Calculated properties

Calculations on rhombohedral Sc₂TeS in R3m with DFT-r2SCAN yield a width of the photon-energy range with indefinite permittivity of 0.00 eV, a CIE 1976 a,b chroma of 11, a lightness L* of 67, a CIELAB a* of 6, a b* value of 8 and a fraction of incident solar radiation absorbed by a flat surface of 53 %. With DFT-r2SCAN, we obtain for Nb2ON2F in P-1 a width of the photon-energy range with indefinite permittivity of 0.14 eV, a CIE 1976 a,b chroma of 9, a lightness L* of 49, a CIELAB a* of 3, a b* value of -8 and a minimum plasma frequency over polarization directions of 1.34 eV. Calculations on trigonal Pd₂In₂Ga in P3̄m1 with DFT-r2SCAN yield a width of the photon-energy range with indefinite permittivity of 0.00 eV, a CIE 1976 a,b chroma of 1, a lightness L* of 80, a CIELAB a* of 0.00, a b* value of 1 and a minimum plasma frequency over polarization directions of 4.53 eV. With DFT-r2SCAN, we obtain for orthorhombic Ag₈BrCl in Amm2 a width of the photon-energy range with indefinite permittivity of 1.40 eV, a CIE 1976 a,b chroma of 12, a lightness L* of 72, a CIELAB a* of 8, a b* value of 9 and a minimum plasma frequency over polarization directions of 0.70 eV.